DFT results

Task: estimate the WC result for tetragonal AuGa$_2$PSe$_2$ (I-4m2, #119).
Answer: reflectance at 589 nm 32.84 %, refractive index at 589 nm 3.470, extinction coefficient at 589 nm 0.828, refractive index at 193 nm 1.838 and extinction coefficient at 193 nm 2.625

Q: What does r²SCAN give for trigonal PbWS$_2$Se$_2$ (P-3m1, #164) (remark: doubtful: it includes the strain energy of another functional's geometry)?
A: The formation energy is -0.12 eV/atom.

Q: What does vdW-DF-cx give for Mn2B (I4/mcm)?
A: The density of states within about 0.2 eV of the Fermi level is 0.807 states/eV per atom.

Q: What does MACE-MPA-0 (machine-learned potential) give for monoclinic ordered RuGe$_{0.4}$Si$_{0.6}$ (P2/m, #10)?
A: The volume is 13.1 Å³/atom.

Task: estimate the r²SCAN result for rhombohedral Ru$_2$Co$_4$Cu (R3m, #160).
Answer: density of states within about 0.2 eV of the Fermi level 0.875 states/eV per atom, spin polarisation near the Fermi level -27.24 % and largest spin moment on one atom 1.944 μB

Task: estimate the MEAM (force field) result for monoclinic MnNi$_2$ (P2$_1$/m, #11) (-3% [100] uniaxial strain).
Answer: volume 11.3 Å³/atom

Q: What does r²SCAN give for tetragonal Co$_2$PdFe$_4$ (I4mm, #107) (ε$_{biax}$ = -1.6% in the (110) plane)?
A: The volume is 11.9 Å³/atom.

Q: What does r²SCAN give for NaAu3ZrTe4 (P-42m) (-3.6% biaxial strain in the (100) plane) (remark: doubtful)?
A: The mean electron effective mass is 0.74 m_e.